- YGa6/N-terminated diamond(001) stack: r2SCAN with HSE06 band edges (remark: this method failed its lab check) electron barrier height 3.44 eV, hole barrier height 1.85 eV